Cl loss from SiH₂Cl₂* to give SiH₂Cl* and Cl* on the Si-terminated (112) facet of tetragonal-phase WSi₂ already carrying 18.5 W adatoms per nm², 1.24 nm² surface supercell
functional: RPBE//rev-vdW-DF2
remark: the layer is metastable; only an estimate, as no saddle converged; it binds differently on the clean surface; further bonds break past the saddle
change in transition-state energy from the clean surface, with both energies relative to the gas: -3.53 eV

the reaction Ir(MeCp)(cod)* + O* → Ir(cyclo[CCH2CH2CHCHCH2CH2CH])(MeCp)* + OH* on Ir(211) precovered with 7.7 O per nm², 1.82 nm² cell, cod: 1,5-cyclooctadiene
functional: rev-vdW-DF2
remark: this method missed its lab check on clean surfaces' barriers; it binds differently on the clean surface; the clean surface's cell may differ in width
change in transition-state energy from the clean surface, with both energies relative to the gas: 3.19 eV

Si₃H₈* + Cl* → SiH₃SiH₂SiH₂* + HCl* on Mo₃Si(110) (Si termination, precovered with 8.9 Cl per nm²), 1.35 nm² surface supercell
functional: r2SCAN+rVV10//rev-vdW-DF2
remark: the same calculation in rev-vdW-DF2 missed its lab check on clean surfaces' barriers; the barrier may be too high, as the path starts above the reactants' lowest state; the layer rearranges into a higher form than its reference, and a lower one may exist; it binds differently on the clean surface
change in transition-state energy from the clean surface, with both energies relative to the gas: 5.41 eV

loss of one H atom from adsorbed CH₃CH₂I to the Mo(110) surface, leaving CH₂CH₂I* and H*, at a chlorine precoverage of 8.9 atoms per nm², 1.12 nm² surface supercell
functional: RPBE//rev-vdW-DF2
remark: the barrier may be too high, as the path starts above the reactants' lowest state; the layer rearranges into a higher form than its reference, and a lower one may exist; the clean surface's value is doubtful; it binds differently on the clean surface
change in transition-state energy from the clean surface, with both energies relative to the gas: 3.11 eV

the reaction Al(CH3)2Cl* → Al(CH3)Cl* + CH3* on Al/Sc-terminated Al3Sc(111) precovered with 3.0 (Cp) per nm², 2.03 nm² cell
functional: optB88-vdW//rev-vdW-DF2
remark: the same calculation in rev-vdW-DF2 missed its lab check on clean surfaces' barriers; the surface itself rearranges; may include a further rebuilding of the surface; the clean surface's cell may differ in width
change in transition-state energy from the clean surface, with both energies relative to the gas: 0.87 eV

the reaction Ni(acac)2* → Ni(acac)* + acac* on Al/Ni-terminated NiAl(110) precovered with 21.9 Ni per nm², 1.64 nm² cell, acac: acetylacetonate
functional: rev-vdW-DF2
remark: this method missed its lab check on clean surfaces' barriers; only an estimate, as no saddle converged; it binds differently on the clean surface; the clean surface's value is doubtful
change in transition-state energy from the clean surface, with both energies relative to the gas: -0.74 eV

SiH₃N(CH₃)₂* → SiH₂N(CH₃)₂* + H* over Si-terminated CoSi₂(111) in the presence of 1.8 PF₃ per nm², 1.12 nm² surface supercell
functional: r2SCAN+rVV10//rev-vdW-DF2
remark: the same calculation in rev-vdW-DF2 missed its lab check on clean surfaces' barriers; the clean surface was searched harder than the layer; the clean surface's value is doubtful
change in transition-state energy from the clean surface, with both energies relative to the gas: 0.25 eV

the reaction Ru(chd)(CO)3* → Ru(chd)(CO)2* + CO* on Al-terminated RuAl(100) precovered with 1.2 chd per nm², 1.61 nm² cell, chd: 1,3-cyclohexadiene
functional: optB88-vdW//rev-vdW-DF2
remark: the same calculation in rev-vdW-DF2 missed its lab check on clean surfaces' barriers; the saddle has no imaginary mode on a rigid slab; DFT didn't follow the whole path; it binds differently on the clean surface
change in transition-state energy from the clean surface, with both energies relative to the gas: 0.44 eV

the reaction Ni(CH2CHCH2)(Cp)* → Ni(CH2CHCH2)* + (Cp)* on Ni/Si-terminated NiSi(111) precovered with 5.2 Cl per nm², 1.16 nm² cell
functional: RPBE//rev-vdW-DF2
remark: the saddle has no imaginary mode on a rigid slab; the layer rearranges into a higher form than its reference, and a lower one may exist; the search may have missed a lower arrangement of the layer; the clean surface was searched harder than the layer; DFT didn't follow the whole path; it binds differently on the clean surface; the clean surface's value is doubtful
change in transition-state energy from the clean surface, with both energies relative to the gas: 2.29 eV

elementary step H₂O* → OH* + H* on Rh(211) precovered with 1.7 cyclopentadienyl groups per nm², 1.78 nm² surface supercell
functional: rev-vdW-DF2
remark: this method missed its lab check on clean surfaces' barriers; the search may have missed a lower arrangement of the layer; the clean surface's cell may differ in width
change in transition-state energy from the clean surface, with both energies relative to the gas: 0.08 eV

reaction Ru(cymene)(tmm)* + O* → Ru(cyclo[C(CH(CH3)2)CHCHC(CH2)CHCH])(tmm)* + OH* on Ru(0001) precovered with 5.0 O per nm², 1.59 nm² cell, cymene: p-cymene, tmm: trimethylenemethane
functional: r2SCAN+rVV10//rev-vdW-DF2
remark: the same calculation in rev-vdW-DF2 missed its lab check on clean surfaces' barriers; the clean surface's cell may differ in width
change in transition-state energy from the clean surface, with both energies relative to the gas: 0.76 eV

surface reaction SiH₂Cl₂* → SiH₂Cl* + Cl* over IrSi(011), Si-terminated, axes b < a < c, with a preadsorbed F density of 5.1 per nm², 1.57 nm² surface supercell
functional: rev-vdW-DF2
remark: this method missed its lab check on clean surfaces' barriers; only an estimate, as no saddle converged; the clean surface's value is doubtful; it binds differently on the clean surface
change in transition-state energy from the clean surface, with both energies relative to the gas: 0.53 eV

reaction Ni(CH2CHCH2)(Cp)* → Ni(CH2CHCH)(Cp)* + H* on Si-terminated NiSi2(111) precovered with 5.2 H per nm², 1.15 nm² surface supercell
functional: optB88-vdW//rev-vdW-DF2
remark: the same calculation in rev-vdW-DF2 missed its lab check on clean surfaces' barriers; it binds differently on the clean surface
change in transition-state energy from the clean surface, with both energies relative to the gas: 0.03 eV

elementary step H₂* → 2 H* on the Al/Co-terminated (110) surface of CoAl bearing 7.7 preadsorbed CH₃ per nm², 0.91 nm² surface supercell
functional: RPBE//rev-vdW-DF2
remark: the clean surface's value is doubtful; it binds differently on the clean surface
change in transition-state energy from the clean surface, with both energies relative to the gas: 1.32 eV

reaction Si2Cl6* → 2 SiCl3* on Co/Si-terminated CoSi(100) precovered with 0.6 iPr-dad per nm², 1.56 nm² cell, iPr-dad: 1,4-diisopropyl-1,4-diazabutadiene
functional: rev-vdW-DF2
remark: this method missed its lab check on clean surfaces' barriers; the saddle is mainly another motion than the bond's breaking; the clean surface's cell may differ in width; further bonds break past the saddle
change in transition-state energy from the clean surface, with both energies relative to the gas: 0.06 eV

the reaction SiH3Cl* → SiH2Cl* + H* on Ni-terminated δ-Ni2Si(100) (axes b < a < c) precovered with 13.4 Si per nm², 1.05 nm² cell
functional: r2SCAN+rVV10//rev-vdW-DF2
remark: the same calculation in rev-vdW-DF2 missed its lab check on clean surfaces' barriers; the surface itself rearranges; it binds differently on the clean surface
change in transition-state energy from the clean surface, with both energies relative to the gas: 2.12 eV

reaction MoH2Cp2* → MoH2(cyclo[CCHCHCHCH])(Cp)* + H* on Si-terminated tetragonal MoSi2(112) precovered with 4.8 CH3 per nm², 1.65 nm² surface supercell
functional: r2SCAN+rVV10//rev-vdW-DF2
remark: the same calculation in rev-vdW-DF2 missed its lab check on clean surfaces' barriers; it binds differently on the clean surface
change in transition-state energy from the clean surface, with both energies relative to the gas: 1.26 eV

reaction Ti(N(CH3)2)3(Cp)* → Ti(cyclo[CCHCHCHCH])(N(CH3)2)3* + H* on Si-terminated C54-TiSi2(111) precovered with 8.8 Si per nm², 1.82 nm² surface supercell
functional: rev-vdW-DF2
remark: this method missed its lab check on clean surfaces' barriers; the search may have missed a lower arrangement of the layer; the barrier may be too low, as DFT didn't follow the whole path; the clean surface was searched harder than the layer
change in transition-state energy from the clean surface, with both energies relative to the gas: -0.16 eV

reaction Si2Cl6* → 2 SiCl3* on Si-terminated PtSi(011) (axes b < a < c) precovered with 3.8 PF3 per nm², 1.58 nm² surface supercell
functional: RPBE//rev-vdW-DF2
remark: the layer has a lower arrangement that the search missed; the surface itself rearranges; only an estimate, as no saddle converged; the clean surface's value is doubtful; it binds differently on the clean surface
change in transition-state energy from the clean surface, with both energies relative to the gas: 2.05 eV

the reaction AlH3(N(CH3)3)* → AlH2(N(CH3)3)* + H* on Al-terminated θ-CuAl2(001) precovered with 2.2 Me-amd per nm², 1.83 nm² cell, Me-amd: N,N'-dimethylacetamidinate
functional: rev-vdW-DF2
remark: this method missed its lab check on clean surfaces' barriers; the layer has a lower arrangement that the search missed; the layer rearranges into a higher form than its reference, and a lower one may exist; the clean surface's cell may differ in width
change in transition-state energy from the clean surface, with both energies relative to the gas: 0.82 eV

the reaction AlCl3* → AlCl2* + Cl* on Al/Ir-terminated IrAl(110) precovered with 9.8 F per nm², 1.02 nm² cell
functional: r2SCAN+rVV10//rev-vdW-DF2
remark: the same calculation in rev-vdW-DF2 missed its lab check on clean surfaces' barriers; the layer has a lower arrangement that the search missed; the surface itself rearranges; counts from the reactant's rearranged layer; the search may have missed a lower arrangement of the layer; may include a further rebuilding of the surface; it binds differently on the clean surface; the clean surface's value is doubtful
change in transition-state energy from the clean surface, with both energies relative to the gas: -0.39 eV